DFT results

| Formula | Symmetry | System | Theory | Remark | Result |
|---|---|---|---|---|---|
| clean C54-TiSi2(001) | - | N atom (bonded to 2 C and Ta; N-C 1.43 to 1.45 Å, N-Ta 2.04 Å; one of 4 alike) of intact adsorbed Ta(NMe2)5, coverage = 0.64/nm2 | r2SCAN ΔSCF on r2SCAN+rVV10 geometries | not checked against measurements; the thin slab distorts; the surface is metastable, as it has a lower form; at best metastable, as a reacted form is lower | initial-state part of the N 1s shift (relative to N bonded to 2 C and Ta in gaseous Ta(NMe2)5, a mean over 4 such atoms, after adding the adsorbate-free surface's work function) 0.98 eV |
| clean (010) face of orthorhombic NiSi (Pnma, shortest axis b) | - | N atom (bonded to 2 C and Hf) of intact adsorbed Hf(NEtMe)4, coverage = 0.44/nm2 | r2SCAN ΔSCF on r2SCAN+rVV10 geometries | not checked against measurements; the thin slab distorts; the surface is metastable, as it has a lower form | initial-state part of the N 1s shift (relative to N bonded to 2 C and Hf in gaseous Hf(NEtMe)4, after adding the adsorbate-free surface's work function) 2.25 eV |
| Si3N4 layer on the (111) surface of silicon | - | N atom (bonded to 3 Si at 1.76 to 1.80 Å; 5.1 Å from the defect's centre; 2.9 Å into the amorphous Si3N4 from the other interface) at an N vacancy (charge 0; spin moment 1 μB; 4.2 Å into the amorphous Si3N4 from the interface) in a stack | PBEsol ΔSCF on HSE06 geometries | atoms' shifts narrowly missed their lab check; one small model of the interface; atoms move off their sites | ΔEB^initial(N 1s) vs. the same atom without the defect 2.32 eV; contribution of final-state screening to the nitrogen 1s XPS shift compared with the same atom without the defect -0.05 eV |
| hydroxylated hexagonal La2O3(0001), with 10.0 OH per nm² | - | N atom (in C9H24N3Zr; bonded to 2 C and Zr; accepting an H bond from O; one of 3 alike) of the adsorbed product of the step O-H* + Zr(NEtMe)4 → O-Zr(NEtMe)3* + HNEtMe, coverage 0.83 per nm² | r2SCAN ΔSCF on r2SCAN+rVV10 geometries | not checked against measurements; one of several forms of this termination; the surface is metastable, as it has a lower form; the product may have lower forms | initial-state part of the N 1s shift (relative to N bonded to 2 C and Zr in gaseous Zr(NEtMe)4) -0.76 eV |
| bare cubic TaN(100), distorted | - | N atom (bonded to 2 C and Zr, and to Ta of the surface; N-C 1.47 to 1.48 Å, N-Zr 2.33 Å, N-surface Ta 2.33 Å; one of 2 alike) of intact adsorbed Zr(NEtMe)4, coverage 0.65 per nm² | r2SCAN ΔSCF on r2SCAN+rVV10 geometries | its lab check passed, but had no case like this; the thin slab distorts; the surface is metastable, as it has a lower form; the slab is probably too thin, so it may be 0.4 eV off | initial-state contribution to the N 1s core-level shift relative to the substrate peak -0.46 eV |
| bare Cu(111) | - | N atom (bonded to 2 C and Ge; N-C 1.44 to 1.45 Å, N-Ge 1.82 Å; one of 2 alike) of intact adsorbed Ge(NMe2)4, coverage 1.14 per nm² | r2SCAN ΔSCF on r2SCAN+rVV10 geometries | not checked against measurements | initial-state part of the N 1s shift (relative to N bonded to 2 C and Ge in gaseous Ge(NMe2)4, after adding the adsorbate-free surface's work function) 2.05 eV |
| wurtzite GaN | P63mc | Mg on Ga's site next to interstitial F, charge 0, atom: N with 1 F at 1.51 Å and 3 Ga at 1.96 to 2.01 Å, 1.5 Å from the defect | r2SCAN ΔSCF | such values missed their lab check | initial-state component of the nitrogen 1s XPS chemical shift, referenced to the defect-free host 2.27 eV |
| Ru(0001) with 1 ML of H in fcc sites | - | N atom (in C16H40N4Ta, which has no bond to the surface; bonded to 2 C and Ta; one of 2 alike) of reacted Ta(NtBu)(NEt2)3 (turned into C16H40N4Ta (with H from the slab, with no bond to the surface)), coverage = 0.63/nm2 | r2SCAN ΔSCF on r2SCAN+rVV10 geometries | not checked against measurements; other products may be lower | initial-state part of the N 1s shift (relative to N bonded to 2 C and Ta in gaseous Ta(NtBu)(NEt2)3, after adding the adsorbate-free surface's work function) 2.23 eV |